{"formula": "triclinic TlIn₂Ga₂O₆(AsO₄)", "sg": "P-1, #2", "xc": "G0W0 from r²SCAN", "calculated G0W0 band gap [eV]": 3.23}
{"formula": "trigonal BiScSnO₆", "sg": "P321, #150", "xc": "G0W0 from r²SCAN", "calculated G0W0 band gap [eV]": 3.00}
{"formula": "orthorhombic Cs₃CaMgZnAs₃", "sg": "Aem2, #39", "xc": "G0W0 from r²SCAN", "calculated G0W0 band gap [eV]": 2.13}
{"formula": "orthorhombic PbO", "case": "against: water", "xc": "G0W0 from r²SCAN", "calculated G0W0 band gap [eV]": 3.11, "lab value": "band gap = 2.7 eV (β-PbO massicot, orthorhombic)"}
{"formula": "orthorhombic Li₂Si₄O₉", "sg": "Pmc2₁, #26", "xc": "G0W0 from r²SCAN", "calculated G0W0 band gap [eV]": 9.12}
{"formula": "cubic Ba₂AlTaO₆", "sg": "Fm-3m, #225", "xc": "G0W0 from r²SCAN", "calculated G0W0 band gap [eV]": 5.74}
{"formula": "Nb3VO6(SO4)4", "sg": "P1", "xc": "G0W0 from r²SCAN", "calculated G0W0 band gap [eV]": 3.66}
{"formula": "LiCoC4O4", "sg": "P-43m", "xc": "G0W0 from r²SCAN", "calculated G0W0 band gap [eV]": 6.70}